Computed values

Cu2GaInO4 (P-3m1, No. 164) / SevenNet-l3i5 (machine-learned potential) / lowest optical phonon at the zone centre (negative if imaginary): 46.77 cm⁻¹
CoMo2Ni3GeSi5 (P4mm, No. 99) / MACE-MPA-0 (machine-learned potential) / lowest optical phonon at the zone centre (negative if imaginary): 67.32 cm⁻¹
Cu2HfP2 (P-3m1, No. 164) / PET-OMAD-S (machine-learned potential) / lowest optical phonon at the zone centre (negative if imaginary): 103.6 cm⁻¹
PoSe2 (R-3m, No. 166) / DFT (LDA) / lowest optical phonon at the zone centre (negative if imaginary): 26.39 cm⁻¹
Mo3NbCN2 (Imm2, No. 44) / PET-OMat-S (machine-learned potential) / lowest optical phonon at the zone centre (negative if imaginary): 64.52 cm⁻¹
ordered VSi0.5Ge0.5 (Pmc21, No. 26) / PET-OMat-S (machine-learned potential) / lowest optical phonon at the zone centre (negative if imaginary): 137.8 cm⁻¹
CsTaH6 (R-3, No. 148) / PET-MAD-S 1.6 (machine-learned potential) (remark: doubtful) / lowest optical phonon at the zone centre (negative if imaginary): -615.9 cm⁻¹
RuPtAgAl (F-43m, No. 216) / rVV10 / lowest optical phonon at the zone centre (negative if imaginary): 100.2 cm⁻¹
Pd4Zn3Ag2 (Immm, No. 71) / PET-MAD-S 1.6 (machine-learned potential) / lowest optical phonon at the zone centre (negative if imaginary): 50.74 cm⁻¹
SrTe3 (P-421m, No. 113) / GAM / lowest optical phonon at the zone centre (negative if imaginary): 27.82 cm⁻¹
Ti6Ga2O (Fm-3m, No. 225) / DFT-HSE06 / lowest optical phonon at the zone centre (negative if imaginary): 161.7 cm⁻¹
layered LiCrO2 (R-3m), -1.6% uniaxial strain along [0001] / rigid-ion Morse (force field) (remark: not the ground state) / lowest optical phonon at the zone centre (negative if imaginary): 283.3 cm⁻¹
Ta2Ir5Rh (Amm2) / PET-OMat-S (machine-learned potential) / lowest optical phonon at the zone centre (negative if imaginary): 98.48 cm⁻¹
Cr5Te6Se2 (C2/m) / MACE-MPA-0 (machine-learned potential) / lowest optical phonon at the zone centre (negative if imaginary): 61.57 cm⁻¹
YIrP (P-6m2, No. 187) / vdW-DF2 / lowest optical phonon at the zone centre (negative if imaginary): 87.00 cm⁻¹
In3GaAs3Bi (P4/mmm, No. 123) / PET-OMAD-S (machine-learned potential) / lowest optical phonon at the zone centre (negative if imaginary): -69.03 cm⁻¹